Calculated properties

| crystal | theory | remark | result |
|---|---|---|---|
| Ru (10-11) grain boundary with C at interstitial site 2 | PET-MAD (a learned potential, grain ang: 18, relaxed ang: 12) | - | E_seg per defect -0.6 eV; specific grain-boundary energy -0.332 J/m²; grain boundary excess volume 0.442 angstrom |
| Σ13(510) grain boundary in Mo with S for its roomy atom and its tight atom taken out, in a 2-fold cell | PET-MAD (a learned potential) | - | E_seg per defect -0.939 eV; grain boundary excess volume 0.582 angstrom |
| sample 3 of Si₀.₅Ge₀.₅ contacted by amorphous Ni₀.₅₀(Si,Ge)0.50 with the Si atom at site 1 of plane 3 (adjacent to 1 Ge and 3 Si) replaced by In | r2SCAN (VASP, relaxed, spin orbit: False) | - | ΔE_seg (bulk reference) -0.177 eV; electron barrier height shift 0.269 eV; volume change on adding the dopant 7.43 Å3 |
| oxygen adsorbed on Os(0001) strained by +6% | PET-MAD (a learned potential) | - | adsorption energy ΔE_O at θ = 1/4 ML -4.01 eV; incremental adsorption energy of O from 1/4 to 1/2 ML coverage -3.43 eV; differential O adsorption energy from 1/2 to 1 ML -2.78 eV; perpendicular stretch frequency ν_⊥ of O adatoms at 1/4 ML 463 cm⁻¹ |
| oxygen adlayer formed by exposing Re(0001) to 1000 langmuirs of O₂ at 250 K | kinetic Monte Carlo on the mean of r2SCAN and BEEF-vdW | a saddle wasn't confirmed | O_ads coverage 0.78 ML |
| oxygen adlayer formed by exposing Rh(111) to 300 langmuirs of O₂ at 600 K | PET-MAD (a learned potential) | - | differential E_ads(O) at final coverage -1.60 eV; mean E_ad of atomic oxygen -2.47 eV |
| Al_Si at the a-Ti₀.₅₀Si₀.₅₀/Si contact (plane 5, site 3, 4 Si neighbours, wide sample 3) | r2SCAN (VASP, relaxed) | - | ΔE_seg (bulk reference) -0.718 eV; electron barrier height shift 0.384 eV; volume change on adding the dopant 3.29 Å3 |
| W Σ13(510) GB with interstitial B (site 1) and substitutional Si (expanded site) | LDA (CP2K, on a learned potential's structure) | - | area-specific resistance (ASR) 1.191 fΩ m² |
| oxygen on Ir_ML/Pt/Pd(111) | the mean of r2SCAN and BEEF-vdW | - | adsorption energy ΔE_O at θ = 1/4 ML -2.16 eV; incremental adsorption energy of O from 1/4 to 1/2 ML coverage -1.66 eV; differential O adsorption energy from 1/2 to 1 ML -0.799 eV; ΔΦ at 1/4 ML 0.12 eV; energy to exchange the top two layers with adsorbed oxygen 0.25 eV per atom |
| substitutional Ga on Ge site 4 (3 Ti, 2 Ge and 2 Si neighbors) in the amorphous Ti₀.₃₃(Si,Ge)0.67 contact film on Si₀.₅Ge₀.₅ (sample 3) | a tunnelling model on r2SCAN (VASP, relaxed) | - | log10 of the specific contact resistivity in Ω·cm² -9.00 |
| a-SiO₂ model D with K hopping by the O-Si(IV)-O route around site 16 (Si-O-Si = 115° and 123°) | r2SCAN (CP2K, relaxed, force limit: 0.015) | - | energy of formation relative to the atom in the silicon crystal -5.23 eV; reaction energy ΔE for the diffusion step 0.822 eV |
| P hopping along O-Si⁴⁺-O in amorphous SiO2, model A (around 79: Si-O-Si 137° and 138°) | PET-MAD (a learned potential) | - | reaction energy ΔE for the diffusion step 0.047 eV; diffusion barrier 1.56 eV |
| O/Co/Co/Ni(111) | PET-MAD (a learned potential) | - | adsorption energy ΔE_O at θ = 1/4 ML -4.11 eV; incremental adsorption energy of O from 1/4 to 1/2 ML coverage -3.40 eV; differential O adsorption energy from 1/2 to 1 ML -2.25 eV; perpendicular stretch frequency ν_⊥ of O adatoms at 1/4 ML 540 cm⁻¹ |
| sample 15 of Si₀.₅Ge₀.₅ contacted by amorphous Ti₀.₅₀(Si,Ge)0.50 with the Si atom at site 1 of plane 3 (adjacent to 2 Ge and 2 Si) replaced by Sn | HSE06+SOC | - | ΔE_seg (bulk reference) 0.0954 eV; electron barrier height shift -0.0609 eV |
| Σ19(116) grain boundary in Cu with a vacancy at the loose site | PET-MAD (a learned potential) | - | E_seg per defect -0.0792 eV; specific grain-boundary energy 1.24 J/m²; grain boundary excess volume 0.519 angstrom |
| C-doped W Σ5(310) GB (interstitial site 1) | r²SCAN | - | E_seg per defect -2.83 eV; specific grain-boundary energy -0.462 J/m²; grain boundary excess volume 0.422 angstrom; area-specific resistance (ASR) 2.224 fΩ m² |
| second variant of the Σ17(530) grain boundary in copper with sulfur replacing the host atom at the spacious site | r²SCAN | - | E_seg per defect -1.67 eV; specific grain-boundary energy 0.587 J/m²; grain boundary excess volume 0.825 angstrom; area-specific resistance (ASR) 0.4978 fΩ m² |
| 2× supercell of the second Ru (10-13) GB structure containing a loose-site vacancy and a tight-site vacancy | r2SCAN (our DFT code, relaxing) | - | E_seg per defect -0.718 eV; specific grain-boundary energy 2.66 J/m²; grain boundary excess volume 0.525 angstrom; area-specific resistance (ASR) 0.7549 fΩ m² |
| Si hopping along C(for Si³⁺)-O-Si⁴⁺ at a Si(001)/SiO2 interface, model B (across 1: Si-O-Si 123°) | PET-MAD (a learned potential) | - | reaction energy ΔE for the diffusion step 1.88 eV; diffusion barrier 2.96 eV |
| oxygen on a monolayer of V on Zn on V(110) at -4.95% strain | r2SCAN (VASP) | - | adsorption energy ΔE_O at θ = 1/4 ML -5.12 eV; incremental adsorption energy of O from 1/4 to 1/2 ML coverage -4.52 eV; differential O adsorption energy from 1/2 to 1 ML -3.23 eV |
| Sb substituting for Si in atomic layer 2 of the interface between amorphous Ti₀.₅₀Si₀.₅₀ and Si (site 4, coordinated by 3 Ti and 3 Si, sample 17) | a tunnelling model on r2SCAN (VASP, relaxed) | - | log10 of the specific contact resistivity in Ω·cm² -9.32 |
| Σ3 twist (110) grain boundary in W with F in hole 1 and P for its roomy atom | LDA (CP2K, on a learned potential's structure) | - | area-specific resistance (ASR) 2.257 fΩ m² |
| decomposition of H₃Si–CH₂CH₂F by loss of C₂H₄ | CCSD(T) at the basis limit | - | energy barrier 1.469 eV; reaction energy -0.836 eV |
| O₂ on an O-precovered, Pt(111)-supported Pd monolayer (3/8 ML O, remote from the pair) | the mean of r2SCAN and BEEF-vdW | - | O₂ dissociation barrier 0.53 eV; O₂ dissociative chemisorption energy -0.484 eV; φ of the starting surface before O₂ is added 6.18 eV |